First-principles data

[DFT (PBEsol)] NbMg4S3O2 (Cm, no. 8) (remark: doubtful: the cell and its end members may not have kept one structure): energy of mixing ΔE_mix (reference states: Mg4NbO5 and Mg4NbS5, both in space group I4/m) = 134.0 meV/atom